Formula  Space group  System  Theory  Result
Ir2PtPdSi4  Pm  -  GGA-PBE  density of states within about 0.4 eV of the Fermi level 0.190 states/eV per atom
B1 HfN  -  -  optB88-vdW  density of states within about 0.4 eV of the Fermi level 0.314 states/eV per atom
Ca2SnPCl3  P4/mmm  Si-for-P substitution (SiP), 1 in 4  GGA-PBEsol  density of states within about 0.4 eV of the Fermi level 0.102 states/eV per atom
Pt6GeGaSi  P-6  -  GGA-PBEsol  density of states within about 0.4 eV of the Fermi level 0.371 states/eV per atom
lautite (CuAsS)  Pnma  neutral Cu-on-S antisite, 24-atom cell  r²SCAN  density of states within about 0.4 eV of the Fermi level 0.165 states/eV per atom
Hf4ZrTiN6  Cm  Nb-for-Hf substitution (NbHf) (site 1 of 4), 25% Nb  GGA-PBEsol  density of states within about 0.4 eV of the Fermi level 0.339 states/eV per atom
Zr2Fe  I4/mcm  neutral Fe vacancy, 24-atom cell  GGA-PBEsol  density of states within about 0.4 eV of the Fermi level 1.181 states/eV per atom
Pt2CoNiGa3Al3  Pm  -  LDA  density of states within about 0.4 eV of the Fermi level 0.316 states/eV per atom; energy of mixing from Pt2Ni2Ga3Al3 and Pt2Co2Ga3Al3 in the Pm structure -5.135 meV/atom